Calculated properties

According to AM05, CdHgZn2Se4 (Pmm2) has a theoretical largest gap near E_F of 0.328 eV and a theoretical HOMO-LUMO energy gap ΔE_HL of 0.328 eV.